{"formula": "tetragonal PtPd3Ni4", "sg": "I4/mmm", "case": "-1.5% biaxial strain in the (001) plane", "xc": "TM", "magnetization M [μB per atom]": 0.55}